Calculated properties

1. amorphous GeS2, reaction S-S + CH3OH → S-OCH3 + H-S of one molecule with one S-S bond, at one 2.06 Å bond picked for a low transition state, with the attacked S bonded to 1 S and 1 Ge, and the leaving S to 1 S and 1 Ge at an angle of 100° to the bond, with the molecule beside it, before it reacts: r2SCAN+rVV10 (remark: a learned potential made the glass) Bader atomic charge Q of the attacked sulfur centre -0.32 e, Bader charge of the leaving sulfur -0.31 e, net Bader charge on the reacting molecule's O -1.16 e, net Bader charge on the transferring H 0.61 e